Simulation summary

crystal	space group	expt.	method	remark	result
trigonal UTa<sub>2</sub>C<sub>3</sub>	P-3m1, No. 164	-	DFT-r2SCAN	the magnetic order is undecided	largest atomic moment 1.06 μB; magnetisation 0.00 T; size of the spin polarisation at Fermi level 0.0 %; lead of parallel spins over the best other order -0.9 meV per magnetic atom
monoclinic Rb<sub>9</sub>Rh<sub>2</sub>O<sub>9</sub>	C2/m, No. 12	-	DFT-r2SCAN	-	largest atomic moment 1.27 μB; magnetisation 0.00 T; lead of parallel spins over the best other order -9 meV per magnetic atom
trigonal Eu<sub>3</sub>BrCl<sub>5</sub>	P3m1, No. 156	-	DFT-r2SCAN	-	largest atomic moment 6.91 μB; magnetisation 0.94 T; lead of parallel spins over the best other order 1 meV per magnetic atom
orthorhombic Na<sub>2</sub>PdH<sub>3</sub>	Pmmm, No. 47	-	r2SCANh	-	largest atomic moment 0.05 μB; magnetisation 0.01 T
cubic PbFeU<sub>6</sub>O<sub>16</sub>	Fm-3m, No. 225	-	r2SCAN+U+rVV10	the magnetic order is undecided	largest atomic moment 3.64 μB; magnetisation 0.15 T; size of the spin polarisation at Fermi level 100 %; lead of parallel spins over the best other order -4 meV per magnetic atom
Li2Fe3O5	P1	-	r2SCAN+U	-	largest atomic moment 3.98 μB; magnetisation 1.25 T; lead of parallel spins over the best other order -25 meV per magnetic atom
NiCrSe2	P-3m1	-	DFT-r2SCAN	-	largest atomic moment 3.21 μB; magnetisation 0.34 T; size of the spin polarisation at Fermi level 100 %; lead of parallel spins over the best other order 63 meV per magnetic atom
B19 VPt	Pmma, No. 51	-	DFT-r2SCAN	-	largest atomic moment 1.39 μB; magnetisation 0.00 T; size of the spin polarisation at Fermi level 0.0 %; lead of parallel spins over the best other order -113 meV per magnetic atom
U2TiO6	P2/c	-	DFT-r2SCAN	the magnetic order is undecided	largest atomic moment 1.66 μB; magnetisation 0.41 T; lead of parallel spins over the best other order 0.0 meV per magnetic atom
monoclinic cobalt manganite	Cm, No. 8	CoMn2O4 (spinel): saturation moment per atom = 0.014 μB (4 K)	r2SCAN+U	-	largest atomic moment 3.96 μB; magnetisation 0.77 T; lead of parallel spins over the best other order -36 meV per magnetic atom
tetragonal Na<sub>2</sub>NiO<sub>2</sub>	I4/mmm, No. 139	-	r2SCAN+rVV10	-	largest atomic moment 1.32 μB; magnetisation 0.00 T; lead of parallel spins over the best other order -26 meV per magnetic atom
tetragonal Ba<sub>3</sub>Nb<sub>2</sub>Mo<sub>2</sub>O<sub>12</sub>	P4/mmm, No. 123	-	DFT-r2SCAN	-	largest atomic moment 0.70 μB; magnetisation 0.01 T; size of the spin polarisation at Fermi level 13 %; lead of parallel spins over the best other order -43 meV per magnetic atom